Relaxed structures from a DFT study of HCO adsorbed on Ir(111) precovered with 1.9 hfac per nm²

They can include metastable forms and reference structures, such as a clean host or a free molecule. Learned potentials proposed many of the starting structures, and made any amorphous part.

A slab (C15F18H3Ir150O6), relaxed in rev-vdW-DF2 with the first 100 atoms held:
192
Lattice="13.643 0 0 -6.8215 11.8152 0 0 0 30" pbc="T T F"
Ir 1.364 0.788 6
Ir 4.093 0.788 6
Ir 6.821 0.788 6
Ir 9.55 0.788 6
Ir 12.279 0.788 6
Ir 0 3.151 6
Ir 2.729 3.151 6
Ir 5.457 3.151 6
Ir 8.186 3.151 6
Ir 10.914 3.151 6
Ir -1.364 5.514 6
Ir 1.364 5.514 6
Ir 4.093 5.514 6
Ir 6.822 5.514 6
Ir 9.55 5.514 6
Ir -2.729 7.877 6
Ir 0 7.877 6
Ir 2.729 7.877 6
Ir 5.457 7.877 6
Ir 8.186 7.877 6
Ir -4.093 10.24 6
Ir -1.364 10.24 6
Ir 1.364 10.24 6
Ir 4.093 10.24 6
Ir 6.822 10.24 6
Ir 0 0 8.228
Ir 2.729 0 8.228
Ir 5.457 0 8.228
Ir 8.186 0 8.228
Ir 10.914 0 8.228
Ir -1.364 2.363 8.228
Ir 1.364 2.363 8.228
Ir 4.093 2.363 8.228
Ir 6.822 2.363 8.228
Ir 9.55 2.363 8.228
Ir -2.729 4.726 8.228
Ir 0 4.726 8.228
Ir 2.729 4.726 8.228
Ir 5.457 4.726 8.228
Ir 8.186 4.726 8.228
Ir -4.093 7.089 8.228
Ir -1.364 7.089 8.228
Ir 1.364 7.089 8.228
Ir 4.093 7.089 8.228
Ir 6.821 7.089 8.228
Ir -5.457 9.452 8.228
Ir -2.729 9.452 8.228
Ir 0 9.452 8.228
Ir 2.729 9.452 8.228
Ir 5.457 9.452 8.228
Ir 0 1.575 10.456
Ir 2.729 1.575 10.456
Ir 5.457 1.575 10.456
Ir 8.186 1.575 10.456
Ir 10.914 1.575 10.456
Ir -1.364 3.938 10.456
Ir 1.364 3.938 10.456
Ir 4.093 3.938 10.456
Ir 6.822 3.938 10.456
Ir 9.55 3.938 10.456
Ir -2.729 6.301 10.456
Ir 0 6.301 10.456
Ir 2.729 6.301 10.456
Ir 5.457 6.301 10.456
Ir 8.186 6.301 10.456
Ir -4.093 8.665 10.456
Ir -1.364 8.665 10.456
Ir 1.364 8.665 10.456
Ir 4.093 8.665 10.456
Ir 6.821 8.665 10.456
Ir -5.457 11.027 10.456
Ir -2.729 11.027 10.456
Ir 0 11.027 10.456
Ir 2.729 11.027 10.456
Ir 5.457 11.027 10.456
Ir 1.364 0.788 12.684
Ir 4.093 0.788 12.684
Ir 6.821 0.788 12.684
Ir 9.55 0.788 12.684
Ir 12.279 0.788 12.684
Ir 0 3.151 12.684
Ir 2.729 3.151 12.684
Ir 5.457 3.151 12.684
Ir 8.186 3.151 12.684
Ir 10.914 3.151 12.684
Ir -1.364 5.514 12.684
Ir 1.364 5.514 12.684
Ir 4.093 5.514 12.684
Ir 6.822 5.514 12.684
Ir 9.55 5.514 12.684
Ir -2.729 7.877 12.684
Ir 0 7.877 12.684
Ir 2.729 7.877 12.684
Ir 5.457 7.877 12.684
Ir 8.186 7.877 12.684
Ir -4.093 10.24 12.684
Ir -1.364 10.24 12.684
Ir 1.364 10.24 12.684
Ir 4.093 10.24 12.684
Ir 6.822 10.24 12.684
Ir 2.728 0 14.89
Ir 5.459 0 14.892
Ir 8.181 0.004 14.883
Ir 10.918 0.006 14.901
Ir 13.627 0.01 14.917
Ir 1.348 2.357 14.902
Ir 4.094 2.363 14.891
Ir 6.826 2.379 14.902
Ir 9.558 2.379 14.932
Ir 12.271 2.363 14.912
Ir -0.018 4.725 14.932
Ir 2.728 4.719 14.884
Ir 5.475 4.735 14.916
Ir 8.189 4.733 14.913
Ir -4.082 7.073 14.931
Ir -1.361 7.082 14.913
Ir 1.357 7.088 14.902
Ir 4.107 7.081 14.906
Ir 6.826 7.083 14.901
Ir -2.716 9.441 14.901
Ir 0 9.432 14.918
Ir 2.715 9.443 14.907
Ir -5.449 9.455 14.884
Ir 5.458 9.468 14.907
Ir -2.728 4.725 14.98
Ir 2.739 6.278 17.047
Ir 4.091 8.663 17.047
Ir 6.836 8.688 17.046
Ir 2.701 11.028 17.049
Ir 8.156 1.527 17.061
Ir 2.739 1.568 17.078
Ir 5.445 1.569 17.083
Ir 1.42 3.941 17.062
Ir 4.103 3.916 17.073
Ir 9.539 3.887 17.114
Ir -1.317 3.958 17.114
Ir -2.768 6.331 17.115
Ir 5.422 6.3 17.127
Ir -4.12 8.717 17.063
Ir 1.377 8.697 17.13
Ir -5.444 11.05 17.071
Ir -2.73 11.041 17.077
Ir -0.026 11.031 17.076
Ir 5.472 11 17.131
Ir 10.897 1.532 17.151
Ir 0.009 1.596 17.196
Ir 6.835 3.921 17.194
Ir 0.042 6.309 17.156
Ir 8.157 6.337 17.151
Ir -1.389 8.662 17.189
O -0.957 3.569 19.05
O -2.617 6.845 19.049
C -0.757 2.204 19.115
O 9.03 3.774 19.052
C 7.746 4.282 19.117
C -1.532 7.701 19.114
C 11.478 1.547 19.231
C 7.881 5.829 19.231
O 5.586 6.588 19.212
C -0.264 6.807 19.234
O 1.548 8.409 19.212
O 5.143 10.994 19.211
C 11.407 0.183 19.72
C 6.734 6.57 19.721
C 0.958 7.422 19.718
H 10.81 2.222 19.788
H -0.516 5.892 19.791
H 8.798 6.071 19.789
F 1.378 2.57 20.146
F -2.92 9.363 20.146
F 7.003 2.248 20.15
C 0.196 1.933 20.299
C 7.037 3.59 20.3
C -1.774 8.663 20.296
F -0.761 9.55 20.448
F 0.453 0.612 20.456
F 5.762 4.024 20.456
F 9.268 0.288 20.715
F 1.865 5.495 20.745
F 7.854 8.407 20.688
C 1.641 6.813 20.968
C 6.918 7.465 20.971
C 3.719 11.71 20.971
F 2.808 7.406 21.234
F 5.783 8.081 21.315
F 3.711 10.411 21.282
F -0.355 2.378 21.454
F 7.696 3.85 21.456
F -1.878 7.965 21.453
F 10.992 0.597 22.03
F 7.358 6.738 22.016
F 0.836 6.926 22.044
